Simulation summary

When FeRh2Zn (P4/mmm) is calculated with r²SCAN, the DOS at E_F is 0.22 per eV per atom. We ran r²SCAN on L12 PtCu3 and found that its DOS at E_F is 0.39 per eV per atom. We ran r²SCAN on AgAu2 (No. 164) and found that its DOS at E_F is 0.27 per eV per atom. When Ir4Ga8B (No. 142) is calculated with r²SCAN, the DOS at E_F is 0.29 per eV per atom. We ran r²SCAN on Co2Cu (No. 164) and found that its DOS at E_F is 0.51 per eV per atom. We ran r²SCAN on Hf4Fe3Ir (No. 47) and found that its DOS at E_F is 0.44 per eV per atom. We ran r²SCAN on Y3InO (No. 194) and found that its DOS at E_F is 0.49 per eV per atom. We ran r²SCAN on V2RhPt9 (No. 123) and found that its DOS at E_F is 1.08 per eV per atom. When Pt2SbS4 (No. 88) is calculated with r²SCAN, the DOS at E_F is 0.32 per eV per atom. When MgHfIr2 (P4/mmm) is calculated with r²SCAN, the DOS at E_F is 0.21 per eV per atom. We ran r²SCAN on Ni3Pd4Cu (C2/m) and found that its DOS at E_F is 0.80 per eV per atom. When Nb2Ni3Zn (No. 69) is calculated with r²SCAN, the DOS at E_F is 0.66 per eV per atom. When Y3NS2 (No. 71) is calculated with r²SCAN, the DOS at E_F is 0.33 per eV per atom. When Ba3Zn2Si2 (C2/m) is calculated with r²SCAN, the DOS at E_F is 0.58 per eV per atom. When Ca2Pd4AuSn3 (No. 115) is calculated with r²SCAN, the DOS at E_F is 0.48 per eV per atom. When Ca8Sn2Ge (No. 12) is calculated with r²SCAN, the DOS at E_F is 0.51 per eV per atom. When TiAg4 (No. 87) is calculated with r²SCAN, the DOS at E_F is 0.30 per eV per atom. We ran r²SCAN on ScPtAlSi (C2/m) and found that its DOS at E_F is 0.27 per eV per atom. We ran r2SCAN+U on CuCr2WO8 (No. 65) and found that its DOS at E_F is 0.16 per eV per atom. We ran r²SCAN on Cs3KAu3 (C2/m) and found that its DOS at E_F is 0.28 per eV per atom. We ran r²SCAN on Zr2P (Pnma) and found that its DOS at E_F is 0.77 per eV per atom. When MnCu4Zn (No. 123) is calculated with r²SCAN, the DOS at E_F is 0.28 per eV per atom. When Mg2InSi (No. 11) is calculated with r²SCAN, the DOS at E_F is 0.26 per eV per atom. We ran r²SCAN on Mg4Ag2Au3 (No. 12) and found that its DOS at E_F is 0.28 per eV per atom. We ran r²SCAN on Ba2Ni4Ga3Ge (No. 115) and found that its DOS at E_F is 0.65 per eV per atom. We ran r2SCAN+rVV10 on Ge2Te3 (R-3m) and found that its DOS at E_F is 0.52 per eV per atom. We ran r²SCAN on ScNiPt6 (No. 123) and found that its DOS at E_F is 0.94 per eV per atom. We ran r²SCAN on MgTi2Fe8Ga (No. 160) and found that its DOS at E_F is 0.58 per eV per atom. We ran r²SCAN on LuRu (Pm-3m) and found that its DOS at E_F is 0.79 per eV per atom. When Sr3Au9Ge2 (No. 58) is calculated with r²SCAN, the DOS at E_F is 0.38 per eV per atom. We ran r²SCAN on ScHf2Fe (No. 63) and found that its DOS at E_F is 0.95 per eV per atom. When BaScCo4P4 (P4/mmm) is calculated with r²SCAN, the DOS at E_F is 0.45 per eV per atom.